First-principles data

According to r2SCAN meta-GGA, CGaV2 [#194] (+3% (0001) biaxial strain) has a calculated band gap of 0.00 eV.
According to GGA-PBEsol, Ni4AuGa3 [P4/mmm] has a lowest optical phonon at the zone centre (negative if imaginary) of 80.72 cm⁻¹, a resistivity from phonons at 300 K (in the basal plane) of 16.27 μΩ cm, a resistivity from phonons at 300 K (along c) of 17.49 μΩ cm, an electron-phonon coupling constant λ of 0.352 and an electrons' mean free path at 300 K of 6.049 nm.
According to rVV10, Ga2H2STe [#1] has a hole mass (harmonic mean over directions) of 2.786 m_e and a highest zone-centre vibration of the computed cell of 4268 cm⁻¹.
According to PET-OMat-S+D3(BJ) (machine-learned potential), Mg3In2Se6 [R3] has a bulk modulus of 34 GPa.
At the PET-MAD-S 1.6 (machine-learned potential) level, Ca3Cu2 [P-3m1] shows a bulk modulus of 35 GPa.
At the vdW-DF2 level, Ta2W2Ag [I4/mmm] (remark: doubtful: it relaxed to a cell whose proportions differ from the given one's by over 8%) shows a formation energy of 0.24 eV/atom.
At the GGA-PBEsol level, TiNbAl [P63/mmc] (+3.6% shear strain between [11-20] and [1-100]) shows a lowest optical phonon at the zone centre (negative if imaginary) of 115.4 cm⁻¹.
According to HSE06 hybrid DFT, Cl4Cs3Fr [#65] has a calculated band gap of 5.89 eV.
At the HSE06 hybrid DFT level, ordered Mg0.8Zn0.2Se [#160] shows a calculated smallest direct gap of 3.023 eV.
According to GGA-PBEsol, LuPPt [#187] (using the YPtP cell parameters) has a lowest optical phonon at the zone centre (negative if imaginary) of 49.16 cm⁻¹.
At the SevenNet-0 (machine-learned potential) level, ordered Cd0.25Hg0.75Te0.25S0.25Se0.5 [#38] shows a volume of 31.2 Å³/atom.
At the GGA-PBEsol level, HfHgN2 [#166] shows a formation energy of -0.78 eV/atom.
At the r2SCAN meta-GGA level, MgSc2GeN4 [I-42m] (on the lattice of MgSc2SiN4) shows a static dielectric constant of 10.3.
According to r²SCAN+SOC, C6Si4TaTi [#156] (+1.2% (10-10) biaxial strain) has an energy relative to the unstrained cell of 4.699 meV/atom and a mean in-plane stress, positive in tension of 5.398 GPa.
According to PET-MAD-S 1.6 (machine-learned potential), BaAl3Si [I4mm] has a shear modulus (Hill average) of 37.89 GPa, a Young's modulus (Hill average) of 93.95 GPa, an elastic constant C11 of 94.73 GPa, an elastic constant C12 of 38.96 GPa, an elastic constant C13 of 43.63 GPa and an elastic constant C33 of 99.87 GPa.
According to r2SCAN meta-GGA, BiClSr2 [#166] has a hole mass (harmonic mean over directions) of 0.416 m_e.